| Formula | System | Functional | Remark | out-of-plane polarization at the film center normalized to the bulk value [%] |
|---|---|---|---|---|
| short-circuited TaN(111)/wz-Al0.86Sc0.14N(0001)/TaN(111) heterostructure with each electrode terminated by its Ta plane | 8 cation planes thick, ordered alloy with zigzag chains of the rarer cation, rock-salt TaN strained to fit the film, abrupt single-domain model | r2SCAN+rVV10 | not checked against measurements; an electrode reconstructed | 100 |
| short-circuited Ru/wz-AlN/Ru heterostructure with all layers (0001)-oriented | 8 cation planes thick, hcp Ru strained to fit the film, abrupt single-domain model, with 1/3 N removed for each outermost cation at its top interface, polarized away from the top interface | r2SCAN+rVV10 | not checked against measurements | 102 |
| a shorted capacitor of tetragonal (P4mm) PbZr0.5Ti0.5O3 (001) between Pt(001) electrodes | 16 cation planes thick, ending in (Zr,Ti)O2 below and PbO above, ordered alloy, fcc Pt strained to fit the film, abrupt single-domain model, polarized toward the top interface | r2SCAN+rVV10 | not checked against measurements | 99 |
| short-circuited Co/wz-Al0.86Sc0.14N/Co heterostructure with all layers (0001)-oriented | 8 cation planes thick, ordered alloy with zigzag chains of the rarer cation, hcp Co strained to fit the film, abrupt single-domain model | r2SCAN+rVV10 | not checked against measurements; an electrode reconstructed | 100 |